Calculated properties

formula & space group & system & method & result \\
\hline
PtAl$_{2}$ (platinum dialuminide) & No. 225 & free-standing 0.76 nm diameter [110] nanowire, 11 atoms per repeat, as Al7Pt4 & r2SCAN meta-GGA & N$_{broken}$/N$_{bulk}$ for bonds no longer than 3.07 Å in the ideal cut 33 %; fraction of undercoordinated atoms in the ideal bulk-cut structure 91 % \\
Re & P63/mmc & free-standing 0.48 nm diameter [10-10] nanowire, 6 atoms per repeat & r2SCAN meta-GGA & N$_{broken}$/N$_{bulk}$ for bonds no longer than 3.29 Å in the ideal cut 53 %; fraction of undercoordinated atoms in the ideal bulk-cut structure 100 % \\